DFT results

According to PET-MAD-S 1.6 (machine-learned potential), orthorhombic IrPS in Pmn2₁, #31 has an energy of formation of -0.84 eV/atom.